Simulation summary

r²SCAN predicts that the 193Ir Mössbauer spectrum of rhombohedral CoGa4Ir2La (space group R-3m, rhombohedral) has a quadrupole splitting (Ir) of -0.14 mm/s.
r²SCAN predicts that tetragonal Fe2GaV (space group P4/mmm, tetragonal) has a Neel temperature of 754 K, a mean field temperature of 1050 K, a Curie Weiss temperature of 797 K, a magnon bandwidth of 538 meV and a fastest magnon speed of 29 km/s.
r2SCAN+SOC gives tetragonal MnRh6Sn (space group P4/mmm, tetragonal) a magnetic anisotropy constant of 0.10 MJ/m³ and a magnetic anisotropy energy of 0.075 meV per magnetic atom.
r²SCAN gives monoclinic Cl2F8Na (space group C2/c, monoclinic) a volume of 15.4 Å³/atom.
r²SCAN predicts that LaPdCu4 (space group P-6m2) has a colour CIELAB (b*) of 3.
r2SCAN+rVV10 predicts that Rh(001) deposited on C(0001) (graphite structure) (remark: this method failed its lab check) has a work of separation of 1.09 J/m² and a work of adhesion (at most twice the metal's surface energy) of 1.09 J/m². Experimentally, Rh on C (graphite) has a work of adhesion of 3.185 J/m² (2273 K, liquid metal, carbon-free melt, non-equilibrium contact).
r²SCAN gives monoclinic AuK2O4P (space group P21/m, monoclinic) (T/K = 300) a lattice thermal conductivity of 1.2 W/(m K), an isotopically pure lattice thermal conductivity of 1.2 W/(m K), a lattice thermal conductivity in 100 nm grains of 0.96 W/(m K), a lattice thermal diffusivity of 0.64 mm²/s and a heat capacity weighted anharmonic linewidth percent of frequency of 4.5.
r²SCAN gives the 193Ir Mössbauer spectrum of tetragonal BIr4Mg2Sc2 (space group I4/mmm, tetragonal) a quadrupole splitting (Ir) of 5.13 mm/s, a field gradient Vzz (Ir) of 33.2 ×10²¹ V/m² and a field gradient's asymmetry (Ir) of 0.14.
r2SCAN+SOC predicts that orthorhombic iridium disulfide (space group Pnma, orthorhombic) (remark: The undoped crystal's own electrons and holes change the coefficient by 10 μV/K or more up to 10¹⁸ per cm³ at 600 K and up to 10²⁰ at 900 K, and the second set's often at heavier doping and lower temperature too. Those values hang on the gap, and on giving electrons and holes the same relaxation time. r2SCAN usually makes a gap too narrow. HSE06 gives these bands a gap of 1.11 eV) has a undoped Seebeck coefficient (b, 300 K) of 398 μV/K, a undoped Seebeck coefficient (b, 600 K) of 295 μV/K, a undoped Seebeck coefficient (b, 900 K) of 238 μV/K, a undoped Seebeck coefficient (c, 300 K) of -293 μV/K, a undoped Seebeck coefficient (c, 600 K) of -257 μV/K and a undoped Seebeck coefficient (c, 900 K) of -203 μV/K.
r²SCAN gives KIrTeO6 (space group Imma) (remark: With all its spins parallel, the crystal lies 54 meV per spin above this order in r2SCAN, which is far more than in the model. So its spins don't follow the model, and none of these values can be relied on) a Neel temperature of 41 K, a mean field temperature of 91 K, a Curie Weiss temperature of -77 K, a magnon bandwidth of 45 meV, a fastest magnon speed of 26 km/s and a slowest magnon speed of 3.3 km/s.
r²SCAN gives hexagonal AuN2SnTi4 (space group P-6m2, hexagonal) a field gradient Vzz (Au) of -34.2 ×10²¹ V/m², a field gradient's asymmetry (Au) of 0.00, a quadrupole coupling size (Au) of 453 MHz and a highest NQR line (Au) of 226 MHz.
r2SCAN+SOC predicts that orthorhombic MnV5 (space group Cmmm, orthorhombic) has an orbital moments (spins along b, Mn) of 0.009 μB and an orbital moments (spins along c, Mn) of 0.009 μB.
r2SCAN+rVV10 with HSE06 band edges gives a cubic SrTiO3(110)/rhombohedral Bi2Te3(0001) junction a valence offset (film less substrate) of -1.95 eV and a conduction offset (film less substrate) of 1.30 eV.
r2SCAN+SOC predicts that trigonal Bi2In2Se5 (space group P-3m1, trigonal) (remark: The undoped crystal's own electrons and holes change the coefficient by 10 μV/K or more up to 10²⁰ per cm³ at 300 K, up to 10²¹ at 600 K and up to 10²¹ at 900 K, and the second set's often at heavier doping and lower temperature too. Those values, of which some even have their sign reversed, hang on the overlap, and on giving electrons and holes the same relaxation time. r2SCAN can close a real gap. HSE06 gives these bands no gap) has a undoped Seebeck coefficient with scattering by density of states (300 K) of 8 μV/K.
r²SCAN gives monoclinic strontium mononitride (space group C2/m, monoclinic) (T/K = 300) a median lifetime (heat carriers along the best direction) of 6.3 ps.
r2SCAN+rVV10 with HSE06 band edges gives a cubic PbF2(110)/cubic Co3O4(110) junction (remark: this method missed its lab check) a conduction offset (film less substrate) of 0.70 eV.
r2SCAN+SOC gives tetragonal AgCrPd2 (space group P4/mmm, tetragonal) a magnetic anisotropy constant of -0.069 MJ/m³ and a magnetic anisotropy energy of -0.027 meV per magnetic atom.
r2SCAN+SOC predicts that FeRh4Zn2Ge (space group P4/mmm) has a magnetic anisotropy constant of -0.13 MJ/m³ and a magnetic anisotropy energy of -0.085 meV per magnetic atom.
r2SCAN+rVV10 gives monoclinic AuKSeTe2Zr (space group P21/m, monoclinic) a field gradient Vzz (Au) of 4.39 ×10²¹ V/m² and a field gradient's asymmetry (Au) of 0.02.
r²SCAN gives the 197Au Mössbauer spectrum of orthorhombic Au2Ba3In9 (space group Immm, orthorhombic) a quadrupole splitting (Au) of -0.85 mm/s, a field gradient Vzz (Au) of -7.42 ×10²¹ V/m² and a field gradient's asymmetry (Au) of 0.68.
r²SCAN predicts that monoclinic Au2HgK6O (space group C2/m, monoclinic) has a field gradient Vzz (Au) of -10.8 ×10²¹ V/m², a field gradient's asymmetry (Au) of 0.51, a quadrupole coupling size (Au) of 143 MHz, a highest NQR line (Au) of 74.7 MHz, a field gradient Vzz (Hg) of -20.9 ×10²¹ V/m² and a field gradient's asymmetry (Hg) of 0.35.
r2SCAN+rVV10 with HSE06 band edges predicts that a monoclinic LaNbO4(010)/orthorhombic Bi2S3(100) junction has a conduction offset (film less substrate) of 1.90 eV.
r2SCAN+SOC gives ZrMn2Si2 (space group I4/mmm) a magnetic anisotropy energy of 0.14 meV per magnetic atom.
r2SCAN+SOC gives valence-band holes in trigonal As2Bi4S3 (space group P-3m1, trigonal) (remark: The undoped crystal's own electrons and holes change the coefficient by 10 μV/K or more up to 10¹⁹ per cm³ at 300 K, up to 10²⁰ at 600 K and up to 10²⁰ at 900 K, and the second set's often at heavier doping and lower temperature too. Those values hang on the gap, and on giving electrons and holes the same relaxation time. r2SCAN usually makes a gap too narrow. HSE06 gives these bands a gap of 0.10 eV) a Seebeck coefficient at 600 K (doping 1e+18 per cm³) of 48 μV/K.
PBE+D3 predicts that eta-carbide-type Ni2OTi4 has a spin moment of Ti of 0.14 μB and a spin moment of Ni of 0.07 μB.
r2SCAN+rVV10 predicts that a rhombohedral Bi2Te3(0001)/tetragonal WO3(001) junction has an interface dipole of -1.38 eV.
r2SCAN+rVV10 predicts that Sb(0001) deposited on TiO2-ended SrTiO3(001) (cubic perovskite type) (remark: this method failed a lab check: a work of adhesion's change between two substrates) has a contact angle of 78 degrees.
HSE gives tetragonal Cs9GaO4 (space group I4/mcm, tetragonal) a theoretical band gap of 0.06 eV.
r2SCAN+SOC predicts that orthorhombic AgMnZn3 (space group Cmcm, orthorhombic) has an orbital moments (spins along a, Mn) of 0.007 μB and an orbital moments (spins along c, Mn) of 0.007 μB.
r²SCAN gives tetragonal BaIn2IrPd (space group P4/nmm, tetragonal) a field gradient Vzz (Ir) of -10.0 ×10²¹ V/m² and a field gradient's asymmetry (Ir) of 0.00.
r2SCAN+SOC predicts that tetragonal Mn4P2Sc (space group P42/mnm, tetragonal) has an orbital moments (spins along c, Mn) of 0.020 μB and an orbital moments (spins along a, Mn) of 0.012 μB.
r2SCAN+SOC gives CsCa2Cr2H11 (space group I4/mmm) an orbital moments (spins along c, Cr) of -0.014 μB and an orbital moments (spins along a, Cr) of -0.015 μB.